Formula	Space group	System	Theory	Remark	Specific surface energy [J/m^2]
(110)-oriented Co1 Mo1 Ti1 V1 surface	F-43m, cubic	slab thickness = 6.3 Å	LDA	doubtful: it includes the strain energy of another functional's geometry	3.02